## gas-phase electron-impact dissociative ionization AlH(OH2) + e⁻ → H⁺ + Al(OH2) + 2e⁻
ωB97M-V//ωB97X-D3(BJ) results
remark: not checked against measurements; a structure keeps a stray imaginary mode
E_th (thermochemical, 0 K): 16.62 eV

## the gas-phase dissociative electron attachment e⁻ + C2F3I → CFICF⁻ + F, parent molecule: trifluoroiodoethylene
r2SCAN-D4//ωB97X-D3(BJ) results
remark: not checked against measurements
E_th (thermochemical, 0 K): 2.71 eV

## EI fragmentation Pt(CO)2(OH2) + e⁻ → [H2O]⁺ + Pt(CO)2 + 2e⁻ (gas phase)
B2GP-PLYP-D3(BJ)//ωB97X-D3(BJ) results
remark: not checked against measurements
E_th (thermochemical, 0 K): 12.60 eV

## gas-phase ion-pair formation e⁻ + GeH2(NMe2)2 → GeH2(NMe2)⁺ + NMe2⁻ + e⁻
B2GP-PLYP-D3(BJ)//ωB97X-D3(BJ) results
remark: not checked against measurements
E_th (thermochemical, 0 K): 8.93 eV

## gas-phase ion-pair dissociation e⁻ + CClBr2I → CClBr2⁺ + I⁻ + e⁻
r2SCAN-D4//ωB97X-D3(BJ) results
remark: not checked against measurements
E_th (thermochemical, 0 K): 6.29 eV

## the gas-phase dissociative ionization e⁻ + SnEtCl3 → SnEtCl2 + Cl⁺ + 2 e⁻
r2SCAN-D4//ωB97X-D3(BJ) results
remark: not checked against measurements
E_th (thermochemical, 0 K): 16.68 eV

## gas-phase dissociative electron attachment e⁻ + MoCl4(OtBu) → MoCl3(OtBu) + Cl⁻
B2GP-PLYP-D3(BJ)//ωB97X-D3(BJ) results
remark: not checked against measurements
E_th (thermochemical, 0 K): -0.92 eV

## gas-phase DEA reaction C2H5Br + e⁻ → CH3CHBr⁻ + H, parent molecule: bromoethane
CCSD(T)//ωB97X-D3(BJ) results
remark: not checked against measurements
E_th (thermochemical, 0 K): 3.42 eV

## EI fragmentation TiCl2(OH) + e⁻ → [OH]⁺ + TiCl2 + 2e⁻ (gas phase)
CCSD(T)//ωB97X-D3(BJ) results
remark: not checked against measurements
E_th (thermochemical, 0 K): 18.04 eV

## gas-phase electron-impact dissociative ionization WHF3 + e⁻ → H⁺ + WF3 + 2e⁻
PBE0-D3(BJ)//ωB97X-D3(BJ) results
remark: not checked against measurements; a ground state's spin is unsure
E_th (thermochemical, 0 K): 16.39 eV

## the gas-phase ion-pair formation e⁻ + BHF → BF⁺ + H⁻ + e⁻
B2GP-PLYP-D3(BJ)//ωB97X-D3(BJ) results
remark: not checked against measurements
E_th (thermochemical, 0 K): 12.49 eV

## the gas-phase dissociative electron attachment e⁻ + SiF3(NEt2) → SiF3 + NEt2⁻
B2GP-PLYP-D3(BJ)//ωB97X-D3(BJ) results
remark: not checked against measurements
E_th (thermochemical, 0 K): 3.83 eV

## the gas-phase dissociative ionization e⁻ + GeCl3I → GeCl3 + I⁺ + 2 e⁻
CCSD(T)//ωB97X-D3(BJ) results
remark: not checked against measurements
E_th (thermochemical, 0 K): 12.79 eV

## the gas-phase ion-pair formation e⁻ + RhMe(CO) → RhMe⁻ + CO⁺ + e⁻
B2GP-PLYP-D3(BJ)//ωB97X-D3(BJ) results
remark: not checked against measurements; spin-contaminated
E_th (thermochemical, 0 K): 15.72 eV

## F⁻ formation from gas-phase TaF by electron attachment with loss of atomic Ta
CCSD(T)//ωB97X-D3(BJ) results
remark: not checked against measurements; includes a large, rough spin-orbit shift; spin-contaminated; an atom's spin-orbit lowering may be too small
E_th (thermochemical, 0 K): 2.66 eV

## gas-phase reaction e + Te(CF3) → CF3⁺ + Te + 2e
PBE0-D3(BJ)//ωB97X-D3(BJ) results
remark: not checked against measurements
E_th (thermochemical, 0 K): 11.19 eV

## gas-phase dissociative ionization e⁻ + Mo(NtBu)2Cl → Mo(NtBu)2⁺ + Cl + 2 e⁻
B2GP-PLYP-D3(BJ)//ωB97X-D3(BJ) results
remark: not checked against measurements; spin-contaminated
E_th (thermochemical, 0 K): 11.26 eV

## the gas-phase dissociative ionization e⁻ + GaMe(iPr) → GaMe + iPr⁺ + 2 e⁻
B2GP-PLYP-D3(BJ)//ωB97X-D3(BJ) results
remark: not checked against measurements
E_th (thermochemical, 0 K): 8.37 eV

## gas-phase dissociative electron attachment e⁻ + ZnMe(OMe) → Zn(OMe) + CH3⁻
CCSD(T)//ωB97X-D3(BJ) results
remark: not checked against measurements
E_th (thermochemical, 0 K): 3.26 eV

## gas-phase dissociative electron attachment e⁻ + Rh(MeCp)(CO)2 → Rh(CO)2 + MeCp⁻
r2SCAN-D4//ωB97X-D3(BJ) results
remark: not checked against measurements
E_th (thermochemical, 0 K): 2.17 eV

## gas-phase ion-pair formation e⁻ + Hf(MeCp)2Me → Hf(MeCp)Me⁺ + MeCp⁻ + e⁻
ωB97M-V//ωB97X-D3(BJ) results
remark: not checked against measurements
E_th (thermochemical, 0 K): 9.05 eV

## the gas-phase ion-pair formation e⁻ + B(SiH3) → B⁺ + SiH3⁻ + e⁻
r2SCAN-D4//ωB97X-D3(BJ) results
remark: not checked against measurements; a structure keeps a stray imaginary mode
E_th (thermochemical, 0 K): 10.00 eV

## gas-phase dissociative electron attachment e⁻ + 1-C6H12 → CH2CHCH2CH2 + C2H5⁻, parent molecule: 1-hexene
CCSD(T)//ωB97X-D3(BJ) results
remark: not checked against measurements
E_th (thermochemical, 0 K): 3.97 eV

## the gas-phase dissociative ionization e⁻ + 4-MeOC6H4NH2 → C6H6N (SMILES Nc1cc[c]cc1) + OCH3⁺ (rearranged) + 2 e⁻, parent molecule: 4-methoxyaniline
PBE0-D3(BJ)//ωB97X-D3(BJ) results
E_th (thermochemical, 0 K): 11.51 eV